Formula, Space group, System, Theory, Remark, Result
TiGeSi, Fdd2, "(111) surface, slab: large", "learned potential, on a structure that it relaxed and DFT didn't", -, "adsorption energy of H by a learned potential, on a structure that it relaxed and DFT didn't -0.09 eV"
Bi2 O13 Zr5, "P21/c, No. 14", -, r²SCAN, -, share of the equilibrium shape on its main form of face 65 %; flatness of the equilibrium shape 3.37; elongation of the equilibrium shape 1.1; sphericity of the equilibrium shape 0.69; formation energy of a 5 nm particle -3.009 eV per atom
Gd1 Ge26 N1 Si26, "R3m, No. 160", -, r²SCAN, the magnetic order is undecided, largest atomic moment 6.93 μB; magnetisation 0.07 T; size of the spin polarisation at Fermi level 52 %; lead of parallel spins over the best other order -1 meV per magnetic atom
(001)-oriented Ba6 Cu4 In1 O10 S4 Sc3 surface, "Amm2, No. 38", -, r²SCAN, may be polar, surface energy 0.87 J/m²
F1 O5 S1 Sb1, "P21/c, No. 14", -, r2SCAN+rVV10, -, "density-of-states mass of the electrons 0.65 mₑ; density-of-states mass of the holes 5.11 mₑ; electrons' least distance to the next band, among the states near their edge 0.63 eV; electron mass in the lightest direction 0.43 mₑ; electron mass in the heaviest direction 0.89 mₑ; distance from the electrons' edge to the other spin's 0.00 eV"
Co8Ni13B6Sb2, Fm-3m, -, r²SCAN, -, largest atomic moment 0.87 μB; magnetisation 0.34 T; size of the spin polarisation at Fermi level 42 %; lead of parallel spins over the best other order 36 meV per magnetic atom
Cs1 Hf8 N16 Rb1 Sc6, "P2/m, No. 10", -, r²SCAN, -, density 8.76 g/cm³; energy above competing phases 27 meV/atom; cohesive energy 6.68 eV/atom; states at Fermi level 0.14 per eV per atom
(0001)-oriented Ca3 Ge1 Si1 Sr1 surface, "R-3m, No. 166", -, the study of adsorption in HSE06 (starting from r2SCAN's structures), -, adsorption energy of O by HSE06 -0.53 eV; adsorption energy of S by HSE06 -1.96 eV; adsorption energy of O less that of S by HSE06 1.43 eV
rock-salt SrTe, "Fm-3m, No. 225", interstitial H atom (H_i), r²SCAN, -, binding energy of one added H atom -1.82 eV; volume that one added H atom takes up -0.1 Å³; change of the cell's net moment with one H atom added 1 μB
Li1 Na3 O7 P2, "C2221, No. 20", -, r2SCAN+rVV10, -, density 2.78 g/cm³; energy above competing phases -8 meV/atom; cohesive energy 4.95 eV/atom
Hf1 N2 Zn1, "P3m1, No. 156", -, r2SCAN+rVV10, -, formation energy -1.24 eV per atom
KLiMg11O10F4, P-3m1, -, r²SCAN, -, bulk modulus 108 GPa